DFT results

When CdNpMoO6 [#102] is calculated with r2SCAN+U, the number of electrons in occupied 4d states per Cd atom is 9.9, the cadmium 4d band centre (filled states only, valence band top at zero) is -7.89 eV, the number of electrons in occupied 6d states per Np atom is 1.6, the neptunium 6d band centre (filled states only, valence band top at zero) is -5.14 eV, the number of electrons in occupied 5f states per Np atom is 3.6 and the neptunium 5f band centre (filled states only, valence band top at zero) is -2.99 eV.

When CsNa3PbO4 [#2] is calculated with DFT (r2SCAN), the number of electrons in occupied 5p states per Cs atom is 5.9, the cesium 5p band centre (filled states only, valence band top at zero) is -7.07 eV, the number of electrons in occupied 6s states per Pb atom is 1.1, the lead 6s band centre (filled states only, valence band top at zero) is -6.66 eV, the number of electrons in occupied 6p states per Pb atom is 1.1 and the lead 6p band centre (filled states only, valence band top at zero) is -1.96 eV.

We ran r2SCAN+rVV10 on C8H9NO6 [#7] and found that its number of electrons in occupied 2p states per N atom is 3.5 and its nitrogen 2p band centre (filled states only, valence band top at zero) is -6.64 eV.

We ran r2SCAN+U on Li6Mn5Fe(BO3)6 [Pm] and found that its number of electrons in occupied 2p states per O atom is 5.1 and its oxygen 2p band centre (filled states only, valence band top at zero) is -4.39 eV.

When Ti6CoAs2 [#189] is calculated with DFT (r2SCAN), the number of electrons in occupied 4p states per As atom is 3.9 and the mean energy of the filled arsenic 4p states measured from the Fermi level is -4.15 eV.

We ran DFT (r2SCAN) on Sc4ZrIn3 [I4/mmm] and found that its number of electrons in occupied 3d states per Sc atom is 1.8, its mean energy of the filled scandium 3d states measured from the Fermi level is -1.30 eV, its number of electrons in occupied 4d states per Zr atom is 3.3, its mean energy of the filled zirconium 4d states measured from the Fermi level is -1.00 eV, its number of electrons in occupied 5s states per In atom is 1.2 and its mean energy of the filled indium 5s states measured from the Fermi level is -5.93 eV.

We ran r2SCAN+U on Ba3CoRu2O9 [#63] and found that its number of electrons in occupied 2p states per O atom is 5.1 and its oxygen 2p band centre (filled states only, valence band top at zero) is -3.02 eV.

We ran DFT (r2SCAN) on Gd3Cu3Sb4 [#220] and found that its number of electrons in occupied 5d states per Gd atom is 2.2, its gadolinium 5d band centre (filled states only, valence band top at zero) is -2.88 eV, its number of electrons in occupied 4f states per Gd atom is 7.1, its gadolinium 4f band centre (filled states only, valence band top at zero) is -5.65 eV, its number of electrons in occupied 3d states per Cu atom is 9.7 and its copper 3d band centre (filled states only, valence band top at zero) is -3.57 eV.